Simulation summary

compound & symmetry & system & theory & remark & EA − EV of the dopant [eV] & depth of the deepest CTL from the closest band edge [eV] \\
\hline
ilmenite-type zinc metagermanate & - & lithium on the zinc site (Li(Zn)) & r2SCAN, against HSE06's band edges & - & 0.92 & 0.92 \\
La3Bi5O8I8 & P4mm & lead on the bismuth site (Pb(Bi)) & r2SCAN+rVV10, against HSE06's band edges & - & 0.47 & 0.47 \\
In2Al2TeS5 & P31 & Be on Al's site & r2SCAN, against HSE06's band edges & - & 0.84 & 0.84 \\
magnesium zinc oxide (Mg3ZnO4) & Pm-3m & lithium on the magnesium site (Li(Mg)) & a hydrogen-like model (on r2SCAN's band mass) & a hydrogen-like estimate & 0.09 & 0.09 \\
barium iridium niobium oxide (Ba2IrNbO6) & Fm-3m & potassium on the barium site (K(Ba)) & a hydrogen-like model (on r2SCAN's band mass) & a hydrogen-like estimate & 0.07 & 0.07 \\
SiS2-type beryllium bromide & - & lithium on the beryllium site (Li(Be)) & r2SCAN+rVV10, against HSE06's band edges & - & 1.83 & 1.83 \\
GaTeI & Pnma & antimony on the tellurium site (Sb(Te)) & r2SCAN+rVV10, against HSE06's band edges & - & 0.72 & 0.72 \\
silicon diselenide & P21/c & aluminum on the silicon site (Al(Si)) & r2SCAN+rVV10, against HSE06's band edges & - & 0.78 & 0.78 \\
double perovskite Sr2AlTaO6 & Fm-3m & Na on Sr's site & r2SCAN, against HSE06's band edges & - & 0.53 & 0.53 \\
MgAl3C2N & P63/mmc & beryllium on the aluminum site (Be(Al)) & r2SCAN+rVV10, against HSE06's band edges & - & 0.24 & 0.24 \\
hafnium tin oxide (HfSnO3) & P21/c & indium on the tin site (In(Sn)) & r2SCAN+rVV10, against HSE06's band edges & - & 0.76 & 0.76 \\
KYMgCdSeS3 & R3m & phosphorus on the sulfur site (P(S)) & r2SCAN+rVV10, against HSE06's band edges & - & 0.80 & 0.80 \\
ZnBeS2 & I-42d & P on S's site & r2SCAN, against HSE06's band edges & - & 1.34 & 1.34 \\
Sr9O8S & P-3m1 & rubidium on the strontium site (Rb(Sr)) & a hydrogen-like model (on r2SCAN's band mass) & a hydrogen-like estimate & 0.08 & 0.08 \\
copper zinc aluminum sulfide (CuZn2AlS4) & I-42m & phosphorus on the sulfur site (P(S)) & r2SCAN, against HSE06's band edges & - & 1.17 & 1.17 \\
Sr3B2N4 & Cmmm & sodium on the strontium site (Na(Sr)) & r2SCAN, against HSE06's band edges & - & 0.43 & 0.43 \\
dysprosium silver sulfide (DyAgS2) & R-3m & phosphorus on the sulfur site (P(S)) & r2SCAN, against HSE06's band edges & 4f levels left out & 1.19 & 1.19 \\